Crystal	Space group	System	Method	Remark	Result
orthorhombic Ru4Nb3Ge4	Immm, orthorhombic	-	N12	-	DOS within ~0.4 eV of EF 0.731 states/eV per atom
triclinic Zr4C2NO	P-1, triclinic	-	PBEsol	-	DOS within ~0.4 eV of EF 0.276 states/eV per atom; E − E(Cmmm ordering) -6.607 meV per atom
tetragonal IrRu2Ti3	P4/mmm, tetragonal	-	r2SCAN	-	DOS within ~0.4 eV of EF 0.718 states/eV per atom
cubic Ti2MgO4	Fd-3m, cubic	uniaxial strain ∥ [111]: -2.4%	GFN1-xTB (tight binding)	-	DOS within ~0.4 eV of EF 1.084 states/eV per atom; energy relative to the unstrained structure 2.441 meV per atom; uniaxial stress σ (positive in tension) -3.733 GPa
cubic Ru2Ba2O7	Fd-3m, cubic	cell parameters taken from Ca2Ru2O7	LDA	-	DOS within ~0.4 eV of EF 0.660 states/eV per atom
trigonal AuNiBa6	P-31c, trigonal	[1-100], [0001] shear strain component = +2.25%	PBEsol	-	DOS within ~0.4 eV of EF 0.921 states/eV per atom; energy relative to the unstrained structure 0.601 meV per atom; τ_shear 0.183 GPa
C6H12AgN2O8	P-1	at 4 GPa	r²SCAN+D3(BJ)	doubtful: the average over energy may be far from the value at the Fermi level itself, and can even change the other way	DOS within ~0.4 eV of EF 0.096 states/eV per atom
monoclinic C18H8N4Se2	C2/m, monoclinic	at p = 1 GPa	LDA	-	DOS within ~0.4 eV of EF 0.167 states/eV per atom
orthorhombic copper cadmium tin sulfide	Ama2, orthorhombic	-	PBEsol	-	DOS within ~0.4 eV of EF 0.322 states/eV per atom; E − E(I-42m ordering) 76.62 meV per atom
orthorhombic Au2Ru3Sc6	Immm, orthorhombic	-	HSE06	-	DOS within ~0.4 eV of EF 0.391 states/eV per atom
tetragonal RuTiSr2O6	I4/mmm, tetragonal	-	mBEEF	-	DOS within ~0.4 eV of EF 0.225 states/eV per atom; spin polarization near the Fermi level -95.85 %; largest local spin magnetic moment μ_spin 1.426 μB
tetragonal MgAuPd2	P42/mmc, tetragonal	uniaxial ε_[110] = +1.5%, ε⊥ = 0	rev-vdW-DF2	-	DOS within ~0.4 eV of EF 0.310 states/eV per atom
Sc6Bi2SbSe3	C2/m	-	HSE03	-	DOS within ~0.4 eV of EF 0.425 states/eV per atom
Ti2VSnSe8	P3m1	-	r²SCAN+rVV10	-	DOS within ~0.4 eV of EF 0.375 states/eV per atom; spin polarization near the Fermi level 39.75 %; largest local spin magnetic moment μ_spin 1.460 μB
hexagonal GaAuSc	P-6m2, hexagonal	-	r2SCAN	-	DOS within ~0.4 eV of EF 0.412 states/eV per atom
LaCu4Sn2	I4/mcm	-	vdW-DF3-opt1	-	DOS within ~0.4 eV of EF 0.288 states/eV per atom